{"compound": "α-quartz O2Si", "system": "Ga_{Si}, charge +1, spin 1, about C1 symmetry, nucleus: O with 2 Si at 1.59 to 1.64 Å, 2.48 Å from the atom with the most spin", "method": "r²SCAN on HSE06 geometries", "remark": "HSE06, which gave the structure, may spread the hole too far; the sign means little, as η is near 1", "CQ(¹⁷O) [MHz]": -4.51}